Computed values

Formula, Symmetry, System, Method, Substitutional energy [eV]
La2PtNi4Sb3, #21, "As on the Sb site (5-fold site), substituted fraction x = 1/9", MACE-MPA-0 (machine-learned potential), -0.48